DFT results

DD-PBE0 + transition-state theory with r2SCAN prefactors predicts that interstitial H in amorphous In-Ga-Zn oxide (In:Ga:Zn = 3:1:2) (168-atom sample no. 3) (remark: a learned potential made the glass; the activation energy is too high, to judge by measurements; corrected for the glass's own relaxation) has a log10 of the defect's diffusivity in cm²/s (charge +1, at 100 °C) of -19.1, a log10 of the defect's diffusivity in cm²/s (charge +1, at 200 °C) of -15.4, a log10 of the defect's diffusivity in cm²/s (charge +1, at 300 °C) of -13.0 and a log10 of the defect's diffusivity in cm²/s (charge +1, at 400 °C) of -11.3.
PBEsol (partly with r2SCAN force constants) + T-matrix and Boltzmann transport gives interstitial O in wurtzite AlN (space group P63mc) (charge -2, no free-carrier scattering, 1e20 defects/cm³, averaged over directions) (remark: the same calculation in r2SCAN missed its lab check on dopants that give free carriers; the defect's scattering is probably a little low) a lattice thermal conductivity at 200 K of 135 W/(m K), a lattice thermal conductivity at 400 K of 83.0 W/(m K) and a lattice thermal conductivity at 600 K of 62.4 W/(m K).
r²SCAN gives interstitial N in HfZrO4 (space group Pc) (polar orthorhombic phase, Hf and Zr in alternate (001) planes, charge +3) (remark: such values missed their lab check, which had only other elements) an initial-state Zr 3d binding-energy shift from the perfect crystal (one atom 2.9 Å from the defect's centre) of 0.76 eV, an initial-state Zr 3d binding-energy shift from the perfect crystal (one atom 3.1 Å from the defect's centre) of 0.47 eV and an initial-state Zr 3d binding-energy shift from the perfect crystal (one atom 3.4 Å from the defect's centre) of 0.69 eV.
r²SCAN predicts that H at an interstitial site in amorphous In-Ga-Zn oxide (In:Ga:Zn = 10:1:1 at. ratio) (charge -1 (hydroxyl), O–In bond lengths 2.24, 2.32 and 2.38 Å, H to next O 1.88 Å) (remark: a learned potential made the glass; this method's wavenumbers just missed their lab check) has a harmonic O-H stretch wavenumber of 3372 cm-1, a O-H bond length of 0.984 Å and a Bader charge of H of 0.57 e.
PBEsol ΔSCF on r2SCAN+rVV10 geometries predicts that a C atom (in C5H7O; bonded to O and 2 C) of reacted acetylacetone (enol) (split into C5H7O (on Ta) and OH (on Ta)) on clean, distorted cubic TaN(100) surface (adsorbed at an areal density of 0.65/nm²) (remark: not checked against measurements; the thin slab distorts; the surface is metastable, as it has a lower form; the slab is probably too thin, so it may be 0.4 eV off; other products may be lower) has a core-level C 1s binding-energy shift (relative to C bonded to O and 2 C in gaseous Hacac, 1.25, 1.43 and 1.50 Å from its heavy neighbours, after adding the adsorbate-free surface's work function) of -4.12 eV.
HSE06 on r2SCAN+rVV10 geometries predicts that polar orthorhombic (Pca21) HfO2 ((001) film at +3% biaxial strain, uniform polarization reversal with oxygen crossing the cation planes, through Pbcm) (remark: not checked against measurements) has a switching barrier of 215.5 meV per formula unit.
r2SCAN+rVV10//rev-vdW-DF2 gives the reaction Mo(N(CH3)2)4(NH2)* → Mo(N(CH3)2)4(NH)* + H* on Mo/N-terminated β-Mo2N(001) (remark: this method puts whole depositions too far uphill; may include the slab's own magnetism) a reaction energy (each species adsorbed separately) of -0.09 eV.
transition-state theory on r2SCAN+rVV10 predicts that MoO2Br2 adsorbed on a full inhibitor layer of acetylacetone (enol) (bound by Hacac → C5H7O2* + ½ H2; 3.4 per nm²) on bare TiN(100) (1.78 nm² cell) (remark: not checked against measurements; its electronic state is in doubt; the adsorbed precursor is ionized, so this holds only at about one per cell; with estimated vibrations) has a Arrhenius activation energy of molecular desorption (400 °C) of 1.02 eV, a log10 of the prefactor of molecular desorption in s⁻¹ (400 °C) of 17.0, a log10 of the rate constant of molecular desorption in s⁻¹ (250 °C) of 7.2, a log10 of the rate constant of molecular desorption in s⁻¹ (400 °C) of 9.4 and a log10 of the rate constant of molecular desorption in s⁻¹ (550 °C) of 10.7.
scalar-relativistic Hartree-Fock predicts that the isolated neutral Sb–Te diatomic system (lowest state found, referenced to the free atoms) (remark: not checked against measurements) has an interaction energy (1.4 Å apart) of 61.85 eV, an interaction energy (1.5 Å apart) of 42.34 eV, an interaction energy (1.6 Å apart) of 28.82 eV, an interaction energy (1.8 Å apart) of 12.60 eV, an interaction energy (2 Å apart) of 4.689 eV and an interaction energy (2.2 Å apart) of 1.149 eV.
r2SCAN+rVV10 predicts that cation-deficient wurtzite Al0.75Sc0.25N with 2.08% of cation sites vacant to compensate Si on 6.25% of cation sites ((0001) thin film under -2% biaxial strain, one quasirandom Al32Sc12Si3N48 supercell) (remark: this method missed its lab check) has an optical permittivity perpendicular to c of 4.78 and an optical permittivity along c of 5.01.
ωB97M-V//ωB97X-D3(BJ) gives the gas-phase dissociation GeMe(NH2)2⁺ → GeMe(NH2) + NH2⁺ (remark: not checked against measurements) a dissociation energy at 0 K of 7.08 eV.
DD-r2SCAN gives vanadium on the B site in cubic boron nitride (energetically preferred configuration in each charge state) (remark: not checked against measurements) a transition level above valence band (0/-1) of 5.94 eV, a pressure coefficient of the transition level's height above the valence band (0/-1) of 9 meV/GPa and a pressure coefficient of the transition level's depth below the conduction band (0/-1) of -5 meV/GPa.